DFT results

compound	space group	system	functional	remark	E_form [eV]	measured
MgZn₂O₃	P3m1, trigonal	neutral oxygen vacancy (site 5 of 6), 36-atom supercell, referenced to the pure elements	DFT (PBE)	doubtful: it includes the strain energy of another functional's geometry	3.35	-
2H-WSe₂	-	neutral selenium vacancy, W-rich environment, 24 atoms per supercell	optB88-vdW	doubtful: it includes the strain energy of another functional's geometry	1.96	-
VMo₃N₄	P-3m1, trigonal	neutral molybdenum vacancy (site 1 of 2), 32-atom supercell, referenced to the pure elements	PET-OMat-S (machine-learned potential)	-	1.20	-
trigonal Se	P3221	neutral Se vacancy, 27-atom cell, from the pure elements	r2SCAN+D3(BJ)-ATM	doubtful: it relaxed to a cell whose proportions differ from the given one's by over 8%	1.39	-
In2Al2AsSb3	Pm	neutral Al-on-In antisite (site 4 of 4), 32-atom cell, from the pure elements	MACE-MPA-0+D3(BJ) (machine-learned potential)	-	-0.14	-
Mg₆S₂Se₃Te	P3m1, trigonal	neutral selenium vacancy (site 3 of 3), 48-atom supercell, referenced to the pure elements	LAK	doubtful: it includes the strain energy of another functional's geometry	4.56	-
Si	Ia-3	neutral Si vacancy, 32-atom cell, from the pure elements	GFN1-xTB (tight binding)	-	1.33	Si (Fd-3m): vacancy formation energy = 4 eV (single crystal, approximate value, deduced from VH4 complex concentration, quenching of hydrogen-doped samples)
Ti5CP4	C2/m	neutral P vacancy (site 1 of 2), 30-atom cell, from the pure elements	MACE-MPA-0 (machine-learned potential)	-	1.81	-
Al₂Cu	P-3m1, trigonal	neutral copper vacancy, Al-rich environment, 27 atoms per supercell	PET-OMat-S (machine-learned potential)	-	0.55	-
Si₄C₃Ge	Pmm2, orthorhombic	neutral germanium antisite on the silicon site (next to 2 C), 32-atom supercell, referenced to the pure elements	PET-OMAD-S (machine-learned potential)	doubtful	0.63	-
GeSi5C5Sn	P3m1	neutral Ge-on-C antisite (site 2 of 5), 36-atom cell, from the pure elements	DFT (PBEsol)	-	1.72	-
WSeTe	Cm, monoclinic	neutral tellurium vacancy (site 2 of 4), 24-atom supercell, referenced to the pure elements	PET-OMAD-S (machine-learned potential)	doubtful: it includes the strain energy of another functional's geometry	3.09	-